DFT results

4H-CdTe [P63mc] | Stillinger-Weber (force field) | softest optical mode frequency at q = 0 (negative if unstable): 36.44 1/cm
Cd3 S1 Se1 Te1 [P3m1, No. 156] | PW91 | softest optical mode frequency at q = 0 (negative if unstable): 28.81 1/cm